We ran DFT (r2SCAN) on a neutral Te-on-As antisite in a sheet of As2Te3 (30-atom cell) and found that its height between the outermost atoms is 3.590 Å, its mean outward shift of the defect site's first shell of neighbours is 0.170 Å and its largest shift of a host atom is 0.321 Å.

We ran DFT-PBE on a neutral Pt vacancy (next to 6 S) in a sheet of Pt4SeS7 (36-atom cell) and found that its height between the outermost atoms is 2.707 Å, its mean outward shift of the defect site's first shell of neighbours is 0.269 Å and its largest shift of a host atom is 0.277 Å.